Computed values

At the PBEsol level, random substitution of copper by hafnium in Cu (copper) (Fm-3m) (12.0 per 100 lattice sites) shows a typical distance from Hf to the nearest Hf of 2.96 Å, a typical distance from Hf to the nearest Cu of 2.59 Å and a typical distance from Cu to the nearest Cu of 2.47 Å.